{"compound": "diamond cubic Si", "space_group": "Fd-3m", "system": "Au on Si's site next to interstitial C, charge 0, spin 3/2, about Cs symmetry, nucleus: Si with 4 Si at 2.34 to 2.36 Å, 3.2 Å from the atom with the most spin, mean of 2 alike", "method": "r2SCAN on HSE06 geometries", "remark": "a state with opposed spins is lower; the ground state is unsure; the isotropic part lacks core polarization", "isotropic hyperfine constant a(²⁹Si) [MHz]": -12.4, "²⁹Si dipolar hyperfine coupling T (A∥ = a_iso + 2T) [MHz]": -1.45}